DFT results

HfO2 in Pca21, Sc on Hf's site next to Ta on Hf's site, charge +1, spin 1/2, about C1 symmetry, nucleus: O with 2 Hf at 2.02 to 2.12 Å and 1 Sc at 2.14 Å, 2.67 Å from the atom with the most spin
functional: DFT-HSE06
remark: the electron may be partly the host's own; the sign means little, as η is near 1
e²qQ/h for ¹⁷O: -1.12 MHz
η: 0.92

zircon (ZrSiO₄), Y-H pair (Y_Zr–Hᵢ), charge -1, spin 1/2, about C1 symmetry, nucleus: O with 1 Si at 1.61 Å and 2 Zr at 2.18 to 2.20 Å, 2.2 Å from the atom with the most spin
functional: PBEsol on HSE06 geometries
remark: this charge is never the stable one; the sign means little, as η is near 1
e²qQ/h for ¹⁷O: -2.39 MHz

monoclinic ZrO2 in P21/c, Ge on Zr's site next to Sr on Zr's site, charge -1, spin 1/2, about C1 symmetry, nucleus: O with 1 O at 2.12 Å and 3 Zr at 2.13 to 2.16 Å, with the most spin
functional: r²SCAN on HSE06 geometries
remark: this charge is never the stable one
e²qQ/h for ¹⁷O: -6.82 MHz
net spin within the atom's Voronoi cell: 0.487 electrons

anatase titania, Cr at the Ti position (Cr_Ti), charge +1, spin 1/2, about Cs symmetry, nucleus: O with 2 Ti at 1.88 to 1.92 Å and 1 Cr at 2.07 Å, 2.07 Å from the atom with the most spin
functional: r²SCAN on HSE06 geometries
e²qQ/h for ¹⁷O: 1.88 MHz
net spin within the atom's Voronoi cell: 0.020 electrons

α-aluminium oxide, Ir at the Al position (Ir_Al), charge -2, spin 1, about C3 symmetry, nucleus: O with 3 Al at 1.78 to 1.91 Å and 1 Ir at 2.32 Å, 2.32 Å from the atom with the most spin, mean of 3 alike
functional: r²SCAN on HSE06 geometries
remark: this charge is never the stable one
e²qQ/h for ¹⁷O: 2.09 MHz
net spin within the atom's Voronoi cell: 0.082 electrons

indium gallium zinc oxide (InGaZnO₄) in P2/m, Au at the Ga position (Au_Ga), Ga and Zn ordered in rows, charge -1, spin 1/2, about Cs symmetry, nucleus: O with 1 Ga at 1.91 Å, 2 Zn at 2.03 Å and 1 Au at 2.14 Å, 2.14 Å from the atom with the most spin
functional: r²SCAN on HSE06 geometries
e²qQ/h for ¹⁷O: -1.98 MHz
net spin within the atom's Voronoi cell: 0.111 electrons

α-quartz silicon dioxide in P3₂21, Hf-P pair (Hf_Si–P_Si), charge 0, spin 1/2, about C1 symmetry, nucleus: O with 1 Si at 1.62 Å and 1 P at 1.65 Å, 1.65 Å from the atom with the most spin
functional: r²SCAN on HSE06 geometries
remark: this charge is never the stable one
e²qQ/h for ¹⁷O: -6.26 MHz
net spin within the atom's Voronoi cell: 0.141 electrons

α-quartz germanium oxide, vacancy-H pair (V_Ge–Hᵢ), charge 0, spin 1/2, about C1 symmetry, nucleus: O with 2 Ge at 1.74 to 1.75 Å, 2.9 Å from the atom with the most spin
functional: r²SCAN on HSE06 geometries
e²qQ/h for ¹⁷O: -7.23 MHz
net spin within the atom's Voronoi cell: 0.019 electrons